Simulation summary

Compound & Space group & Functional & Atomic volume [Å³ per atom] \\
\hline
Cs3Ag3As2 & R-3m, No. 166 & OFR2 & 32.0 \\
MgCd2Cl6 & C2/m, No. 12 & rVV10 & 24.4 \\
CsCl-type iron monosilicide & - & SCAN & 10.0 \\
NaLi2AgI4 & Aem2 & r2SCAN & 36.1 \\
ScInZnN & Cmcm, No. 63 & PBEsol & 16.4 \\
TaFeSi & Pnma, No. 62 & PET-OMat-S (machine-learned potential) & 13.4 \\
CsTlCdTiO4 & I-4, No. 82 & BEEF-vdW & 20.4 \\
MgZrAuIn & F-43m, No. 216 & r2SCAN & 20.2 \\